First-principles data

According to rev-vdW-DF2, CH3C(O)CHCHCHCH on the (111) surface of platinum (remark: this method missed its lab check) has a formation energy relative to CH4(g), H2O(g) and H2(g) of 5.32 eV.

According to rev-vdW-DF2, an ordered monolayer of the amine C4H11N (R-NH2 → RNH2*, R = butyl) on adsorbate-free Pd(111) surface (Γ = 4.36 molecules nm⁻², 2/cell) (remark: not checked against measurements; r2SCAN+rVV10's magnetism here may be an artefact) has a ΔE_rxn per molecule (vs uncoated surface + gas, negative if favourable) of -1.16 eV, an area-normalised energy of reaction between the uncoated substrate and the vapour (negative when exothermic) of -5.0 eV/nm² and a bare-substrate work function of 5.56 eV.

At the DFT-r2SCAN level, an O atom (bonded to 2 Ga and 1 Zn; 3.01 Å from the defect) at an O vacancy holding one H (charge +1; as H on metal; the missing O was bonded to 1 Ga and 3 Zn; nearest metals Zn at 1.9 Å, Zn at 1.9 Å, Ga at 2.4 Å, Zn at 3.0 Å and Ga at 3.4 Å) in amorphous oxide with a metal composition of In:Ga:Zn = 1:3:2 (remark: such values missed their lab check; a learned potential made the glass) shows a nuclear quadrupole coupling constant C_Q of ¹⁷O of 6.09 MHz and a quadrupolar asymmetry parameter η_Q of 0.41.

At the HSE06 on r2SCAN+rVV10 geometries level, non-polar orthorhombic (Pbcn) HfO2 with C on 3.12% of the anion sites and compensating vacancies on 3.12% of the O sites (Hf32C2O60 supercell, zero stress) (remark: not checked against measurements) shows a calculated bandgap energy (counting any defect levels) of 3.6 eV.

At the DFT-HSE06 level, yttrium at the antimony position (YSb) in stibnite Sb2S3 (4c site, 5 sulfur neighbours, average distance 2.70 Å, chemical potentials fixed at the pure-element values) (remark: a lower state may be missing; a hybrid suits this metal reservoir poorly; not checked against measurements) shows a formation energy with the Fermi level at midgap of -4.97 eV, an equilibrium charge state for a mid-gap Fermi level of 0.00 e, a formation energy in the +2 charge state with the Fermi level at the valence band maximum of -5.85 eV, a formation energy in the 0 charge state with the Fermi level at the valence band maximum of -4.97 eV and a formation energy in the -2 charge state with the Fermi level at the valence band maximum of -2.03 eV.

At the RPBE + harmonic transition-state theory on rescaled rev-vdW-DF2 geometries and vibrations level, inward hopping of F atoms at the CoSi2(110) surface with Co/Si termination (F_ads → F_sub for the weakest-bound of 4 adatoms per cell (4.9 atoms nm⁻²), minimum-energy sites, subsurface site taken within the first 2.15 Å, coadsorbates staying on the surface) (remark: not checked against measurements) shows a log10 k (k in s⁻¹) at 200 °C of -32.7, a log10 k (k in s⁻¹) at 300 °C of -24.8 and a log10 k (k in s⁻¹) at 400 °C of -19.3.

At the RPBE//rev-vdW-DF2 level, the dissociation step *Al(CH3)3 → *Al(CH3)2 + *CH3 on Cl/Ru(0001) with 5.9 Cl atoms per nm² already on the surface (surface cell area 1.02 nm²) (remark: the reactant is unbound in this method, so this means little) shows an E_TS − E_IS, with the adsorbed reactant as initial state of 0.08 eV.

At the r2SCAN+rVV10 level, the reaction AsH2* → AsH* + H* (decomposition of an adsorbed fragment; the group's H moves to a surface Ge atom that is two bonds from its site, and its As atom bonds to a surface Ge atom that is two bonds from its site) at the two atoms of one dimer (Ge-AsH2 and Ge-H) on otherwise adsorbate-free Si(001)-(2×1) capped by one monolayer of Ge (2.36 nm² surface cell) (remark: not checked against measurements; a bare dimer is flat rather than buckled in some state) shows a ΔE_r to the product at the lowest-energy site found of -0.38 eV.

At the DFT-r2SCAN level, the vacancy–tin complex (VZn–SnGa) in InGaZnO4 [P2/m] (ordered cations, spin moment of 1 μB in the 0 charge state and 0 μB in the -1 charge state) (remark: one charge is never the lowest (negative U); such energies were too low in their lab check) shows a vertical emission energy for recombination of a conduction band electron with the defect in charge state 0 of 1.15 eV and a vertical photoionisation energy for hole release from charge state 0 of 0.64 eV.

At the HSE06 on r2SCAN geometries level, an O atom (bonded to 1 Ga and 3 Zn; 3.67 Å from the defect) at an O vacancy (charge 0; the missing O was bonded to 1 Ga and 2 Zn; nearest metals Ga at 1.5 Å, Zn at 1.5 Å, Zn at 1.8 Å, Ga at 3.1 Å and Zn at 3.2 Å) in amorphous Ga-Zn oxide (Ga:Zn = 1:5) (remark: such values missed their lab check; a learned potential made the glass; the sign means little, as η is near 1) shows a nuclear quadrupole coupling constant C_Q of ¹⁷O of 2.81 MHz.

According to PBEsol ΔSCF on r2SCAN+rVV10 geometries, a Br atom (in Br3Zr; bonded to Zr) of the adsorbed product of the step O-H* + ZrBr4 → O-ZrBr3* + HBr on hydroxylated monoclinic ZrO2(-111), with 4.5 bridging OH per nm² (coverage 0.75 per nm²) (remark: not checked against measurements; the product may have lower forms) has a Br 3d5/2 core-electron binding energy shift (ΔCEBE) relative to Br bound to Zr in an isolated ZrBr4 molecule of -2.66 eV.

At the r2SCAN+rVV10 level, a Sb atom (in C4H12N2Sb; bonded to 2 N, and to O of the surface) of the adsorbed product of the step O-H* + Sb(NMe2)3 → O-Sb(NMe2)2* + HNMe2 on α-cristobalite SiO2 (101) with silanol number α_OH = 4.9 nm⁻² (single silanols) (adsorption density 0.61 nm⁻²) (remark: the product may have lower forms) shows a shortest Sb–N bond length of 2.00 Å, a maximum Sb–N bond length of 2.08 Å, an antimony–oxygen bond distance to the surface of 1.97 Å and a height z (z = 0 at the top heavy atom of the adsorbate-free surface) of 1.2 Å.

According to DFT-r2SCAN, an O atom (bonded to 2 In and 2 Ga; 2.88 Å from the defect) at an O vacancy holding two H (charge 0; as two H on metals; the missing O was bonded to 2 Ga; nearest metals Ga at 1.7 Å, Ga at 1.9 Å, Ga at 2.6 Å, In at 3.4 Å and In at 3.5 Å) in amorphous ternary oxide containing indium and gallium in a mole ratio of 1 to 2 (remark: not checked against measurements; a learned potential made the glass; includes a lasting rearrangement of the glass; with the core hole its sign may differ) has an O 1s XPS binding energy shift (initial-state approximation) referenced to the mean of all O sites in the defect-free film of 0.65 eV and a ΔE_B(O 1s, initial state) with respect to the same site in the defect-free cell of 0.01 eV.

At the DFT-PBEsol level, Nb_5 cluster on the clean RuAl(110) surface (most stable of the structures adsorbed flat) shows a shortest Nb-Nb bond length in the cluster of 2.57 Å, a shortest bond length to surface Ru of 2.32 Å, a total Bader charge of the cluster of 1.40 e, a total Hirshfeld spin moment of the cluster of 0.7 μB and an adhesion energy of the cluster to the support, without cluster relaxation energy (positive = attractive) of 22.63 eV.

According to DFT-r2SCAN, beryllium at the gallium position (BeGa) in GaSb-I (charge -1, Td symmetry, atom: the defect's Be, with 4 Sb as neighbours) has a highest local vibrational mode (LVM) frequency with only this atom allowed to move of 427 cm⁻¹, a single-atom vibrational frequency along the axis of intermediate stiffness with all other atoms frozen of 426 cm⁻¹ and an Einstein wavenumber along the softest principal axis (all other atoms fixed) of 426 cm⁻¹.

At the DD-PBE0 level, substitutional F at the O site in a-InGaZnO with In:Ga:Zn = 4:2:3 (at an O site with original In–O bond lengths of 2.05, 2.10 and 2.11 Å) (remark: a learned potential made the glass; not checked against measurements; one site in one model) shows a Fermi level, counted upwards from the conduction band minimum, at which the ion takes two electrons and parts into a neutral O vacancy and a distant ion (charge +1) of 0.16 eV.

At the RPBE//r2SCAN+rVV10 level, the etch step (*Si)SnF3 → *SiF + SnF2(g) (SnF2 leaving; once the site has reacted with 2 F2; Sn in place of the reacting Si atom) on silicon (100) surface in the 2×1 reconstruction with one fluorine atom at each end of every dimer (1.18 nm² surface cell) (remark: r2SCAN+rVV10 missed its lab check on barriers; may include the relief of strain in an etched pit) shows a reverse activation energy relative to the adsorbed products of 1.56 eV.

At the PBEsol ΔSCF on r2SCAN+rVV10 geometries level, a C atom (bonded to 2 H and 2 C; one of 2 alike) of intact adsorbed tricarbonyl(1,3-cyclohexadiene)ruthenium on Mo(110) with half a monolayer of O adsorbed at three-fold hollows in a (2×1) pattern (adsorption density 0.89 nm⁻²) (remark: its lab check passed, but had no case like this; a bond of the surface opens; the hole is probably overscreened in this small cell; a charge-transfer final state, so the main line may lie higher) shows a C 1s core-level binding energy (CLBE, Fermi-level reference, aligned to one measured peak) of 285.19 eV.

At the PBEsol on HSE06 geometries level, copper at the gallium position (CuGa) in cubic GaP (charge 0, spin 1, about C3v symmetry, nucleus: Ga with 4 P at 2.36 to 2.38 Å, 3.81 Å from the atom with the most spin, mean of 6 alike) (remark: sensitive to the k-mesh; the isotropic part lacks core polarization) shows an isotropic hf interaction constant a of ⁶⁹Ga of -2.27 MHz and an axial hyperfine coupling constant b of ⁶⁹Ga (with A∥ = a + 2b) of 2.50 MHz.

According to rev-vdW-DF2, the bond scission of adsorbed Ni(CH2CHCH2)(CH2CHCH) that gives Ni(CH2CHCH2)* and CH2CHCH* on the Al-terminated (10-11) surface of Ni2Al3 (remark: this method puts whole depositions too far uphill) has a surface reaction energy ΔE, each adsorbate in its own cell of -0.05 eV.

At the HSE06-D3(BJ) on r2SCAN+rVV10 geometries level, a bilayer of GaSe-type Ga2SSe (Se-Ga-Ga-S from the bottom) on GaS in AbbA BaaB stacking (stacking notation starts at the bottom, capitals mark anions, common in-plane lattice imposed on the layers) (remark: not checked against measurements) shows a Δφ (electrostatic potential in vacuum, above minus below) of -207.9 mV.

According to r2SCAN ΔSCF on HSE06 geometries, a C atom (bonded to 1 H at 1.11 Å and 3 Si at 1.94 to 1.99 Å; bonded to the added H; 6.9 Å into the 4H-SiC from the other interface) at interstitial H (charge +1; 7.3 Å into the 4H-SiC from the interface) in a stack of nitrided SiO2 film on a 4H-SiC(11-20) substrate (remark: atoms' shifts narrowly missed their lab check; one small model of the interface) has a C 1s binding energy shift with respect to the same atom without the defect of 1.66 eV.

According to ωB97M-V//ωB97X-D3(BJ), gaseous Co(CO)2(NO)(SMe2) (name: dicarbonyl(dimethyl sulfide)(nitrosyl)cobalt) (remark: not checked against measurements; the double hybrid and the other functionals disagree; spin-contaminated) has a vertical IE of 7.33 eV.

According to r2SCAN on r2SCAN+rVV10 geometries, a surface Ti atom (bonded to 6 O; 1.5 Å below the adsorbate-free surface's top heavy atom) beside intact adsorbed EtCOOH on hydroxylated anatase TiO2 (001) facet with 4.7 singly coordinated OH groups per nm² (adsorption density 0.78 nm⁻²) (remark: the real surface's full reconstruction is left out) has a ground-state Bader charge of Ti of 2.29 e and a net Bader charge of the core-ionized titanium atom, core-hole charge included of 2.10 e.

At the DFT-r2SCAN level, La substituting for Ir in amorphous Ir45Ta55 (site-averaged) (remark: not checked against measurements; a learned potential made the glass; only 2 sites gave a value) shows a substitutional formation energy referenced to bulk La and bulk Ir of 3.99 eV.

At the DD-PBE0 on HSE06 geometries level, the sulfur–nitrogen complex (SC–NC) in diamond (C) (charge 0, spin 1/2, about Cs symmetry, nucleus: C with 4 C at 1.53 to 1.57 Å, 2.89 Å from the atom with the most spin, mean of 2 alike) (remark: this charge is never the stable one) shows a ¹³C isotropic hyperfine parameter a_iso of 27.3 MHz, a dipolar ¹³C hyperfine coupling constant T (A∥ = a_iso + 2T) of 0.35 MHz and an integrated spin magnetization in the atom's Voronoi volume of 0.009 electrons.

At the PBE0-D3(BJ)/SMD//B3LYP-D4 level, the aqueous cleavage of the Ge-N bond of GeF3-NHGe(OH)3 (a cluster model of the oxidised surface of a nitride of Ge) by HF (3 further explicit waters, etchant at 1 mol/L, associative path) (remark: this method missed its lab check) shows a free energy of the adduct INT4 relative to the isolated reactants at 25 °C of -59.1 kJ/mol, a Gibbs free energy at 25 °C of the fifth transition structure (breaking Ge–N bond) referenced to the infinitely separated reactants of -17.0 kJ/mol and a Gibbs free energy change from the separated reactants to the product complex at 25 °C of -65.1 kJ/mol.

According to B3LYP-D4/C-PCM, the transition state for hydrolysis of the Hf-O bond of the Hf(OH)3-OHf(OH)3 cluster model of HfO2 in water (4 further explicit waters, in pure water, hydrolysis; at this point: Hf-O breaks) has a Hf–O(leaving group) distance of 2.912 Å and an absolute value of the imaginary frequency of 71 cm⁻¹.

According to DFT-r2SCAN, an O atom (bonded to 1 Ga and 3 Zn; 3.01 Å from the defect) at interstitial H (charge -1; as H on metal; nearest metals In at 1.7 Å, Zn at 2.7 Å, Zn at 2.9 Å, Ga at 3.3 Å and Ga at 3.8 Å) in amorphous oxide with a metal composition of In:Ga:Zn = 2:3:1 (remark: not checked against measurements; a learned potential made the glass; usually not the lowest form at this charge; includes a lasting rearrangement of the glass; without the cell's charged background, about 0.2 eV higher per unit of positive charge; with the core hole its sign may differ) has an O 1s XPS binding energy shift (initial-state approximation) referenced to the mean of all O sites in the defect-free film of 0.52 eV and a ΔE_B(O 1s, initial state) with respect to the same site in the defect-free cell of -0.08 eV.

At the r2SCAN on HSE06 geometries level, Mn on Si's site in Si2N2O [Cmc21] (charge 0, spin 3/2, about C1 symmetry, nucleus: Si with 1 O at 1.62 Å and 3 N at 1.71 to 1.73 Å, 3.03 Å from the atom with the most spin) shows an integrated spin magnetization in the atom's Voronoi volume of 0.010 electrons.

At the DFT-r2SCAN level, an In atom (bonded to 5 O; to 6 O without the defect; 2.31 Å from the defect) at an O vacancy (charge 0; the missing O was bonded to 3 In and 2 Zn; nearest metals In at 1.5 Å, In at 2.3 Å, In at 2.4 Å, Zn at 2.4 Å and Zn at 2.5 Å) in amorphous oxide with a metal composition of In:Ga:Zn = 4:1:1 (remark: such values missed their lab check, which had only other elements; a learned potential made the glass; the sign means little, as η is near 1) shows a quadrupole coupling constant C_Q of ¹¹⁵In of -156 MHz and a quadrupolar asymmetry parameter η_Q of 0.91.

At the BEEF-vdW on rev-vdW-DF2 geometries level, an ordered monolayer of the sulfonic acid C8H18O3S (R-SO3H → RSO3* + ½ H2, R = octyl) on adsorbate-free Ta(110) surface (Γ = 3.72 molecules nm⁻², 2/cell) (remark: this kind of calculation missed its lab check; such changes were mostly too negative; its size may be too small, as electrons may leak into the layer) shows a work-function modification Δϕ due to the coating of -3.14 eV.